Calculated properties

[hybrid DFT (HSE06)] zinc-blende GeSi [F-43m], Ag on Si's site (remark: a charge may not be stable): lowest stable charge state = -2 e
[hybrid DFT (HSE06)] copper(I) oxide [Pn-3m], substitutional tin on the copper site (Sn_Cu) (remark: a charge may not be stable): lowest stable charge state = -1 e